Calculations on Pt₄Cd₃Al (I4/mmm, No. 139) with GGA-PBEsol yield an average DOS within approximately ±0.2 eV of the Fermi level of 0.221 states/eV per atom, a Hill shear modulus of 62.63 GPa, a polycrystalline Young's modulus (Hill) of 168.1 GPa, a C11 of 234.8 GPa, a C12 of 146.5 GPa and a C13 of 146.8 GPa.

Calculations on Sn4Si3Ge (P3m1) (-1.5% biaxial strain in the (0001) plane) with GGA-PBEsol yield an E_strained − E_unstrained of 5.862 meV/atom and an avg. in-plane stress (+ = tension) of -2.229 GPa.